Simulation summary

adsorbate-free amorphous InGaZnO4, one impact of a neutral 5 eV Cl atom, normal incidence, aimed 0.1 Å from the highest In atom, on a line passing 1.69 Å from O at the top and 0.10 Å from In 1.2 Å below the top, slab at 0 K, at the moment of greatest force on the projectile by r2SCAN molecular dynamics (remark: one trajectory, not a mean; a learned potential made the glass) -> force on the bombarding species 18.1 eV/Å, distance from the impinging particle to its closest indium neighbor 1.88 Å, depth of the projectile relative to the highest host atom (positive below, negative above) -0.66 Å, projectile kinetic energy Ek 0.31 eV
initially bare Ru(0001), after adding 15.9 O per nm², one impact of a neutral 25 eV Ar atom, incident along the normal, on a line that passes 0.79 Å from O 1.2 Å above the top and 0.77 Å from Ru at the top, slab at 0 K, at the moment of the greatest force on the projectile by r2SCAN molecular dynamics (remark: one trajectory, not a mean) -> force on the bombarding species 22.7 eV/Å, distance from the impinging particle to its closest ruthenium neighbor 1.85 Å, depth of the projectile relative to the highest host atom (positive below, negative above) -1.68 Å, projectile kinetic energy Ek 0.69 eV
fluorinated m-HfO2(-111) (18.3 F/nm²), one impact of a neutral 25 eV He atom, incident at 0° to the surface normal, trajectory 1.14 Å from F (height 1.0 Å above the top) and 1.30 Å from Hf (depth 0.5 Å below the top), 0 K slab, snapshot at peak projectile force by r2SCAN molecular dynamics (remark: one trajectory, not a mean) -> force on the bombarding species 27.3 eV/Å, distance from the impinging particle to its closest hafnium neighbor 1.28 Å
clean W(110) surface, one impact of a neutral 5 eV H atom, perpendicular impact, aimed 0.87 Å laterally from a surface W at the very top and 0.84 Å from a deeper W 2.1 Å beneath the top, 0 K slab, at the instant of greatest force on the projectile by r2SCAN molecular dynamics (remark: one trajectory, not a mean; leaves out the loss to the electrons, which may be larger) -> force on the bombarding species 20.6 eV/Å, distance from the impinging particle to its closest tungsten neighbor 1.23 Å, depth of the projectile relative to the highest host atom (positive below, negative above) -0.76 Å, projectile kinetic energy Ek 3.67 eV
dimerized Si(100) (2×1) with a single F chemisorbed on every dimer atom, one impact of a neutral 25 eV Ne atom, 0° incidence, line of flight 1.31 Å from Si located 2.5 Å under the top and 0.63 Å from Si located 3.9 Å under the top, surface temperature 0 K, at the frame of greatest force on the projectile by r2SCAN molecular dynamics (remark: one trajectory, not a mean) -> force on the bombarding species 29.7 eV/Å, distance from the impinging particle to its closest silicon neighbor 1.30 Å, depth of the projectile relative to the highest host atom (positive below, negative above) 2.77 Å, projectile kinetic energy Ek 4.32 eV
1L-MoS2, one impact of a neutral 25 eV O atom, at normal incidence, lateral offsets 1.44 Å and 1.89 Å from two S atoms at the top, surface at 0 K, at F_max on the projectile by r2SCAN molecular dynamics (remark: one trajectory, not a mean) -> force on the bombarding species 17.2 eV/Å, distance from the impinging particle to its closest molybdenum neighbor 1.59 Å, depth of the projectile relative to the highest host atom (positive below, negative above) 1.03 Å, projectile kinetic energy Ek 19.27 eV
isolated graphene monolayer, one impact of a neutral 50 eV Ar atom, θi = 55° from the normal, impact parameters b1 = 1.92 Å and b2 = 1.27 Å (both top-layer C), Ts = 0 K, at F_max on the projectile by r2SCAN molecular dynamics (remark: one trajectory, not a mean) -> force on the bombarding species 21.2 eV/Å, distance from the impinging particle to its closest carbon neighbor 1.69 Å, depth of the projectile relative to the highest host atom (positive below, negative above) -1.34 Å, projectile kinetic energy Ek 35.09 eV
bare TiN(100), one impact of a neutral 15 eV Ar atom, incident along the normal, aimed at a point 0.1 Å from the middle of the widest gap between the top atoms, on a line that passes 1.40 Å from N at the top and 1.58 Å from N at the top, slab at 0 K, at the moment of the greatest force on the projectile by r2SCAN molecular dynamics (remark: one trajectory, not a mean) -> force on the bombarding species 17.7 eV/Å, distance from the impinging particle to its closest titanium neighbor 1.95 Å, depth of the projectile relative to the highest host atom (positive below, negative above) -1.02 Å, projectile kinetic energy Ek 3.00 eV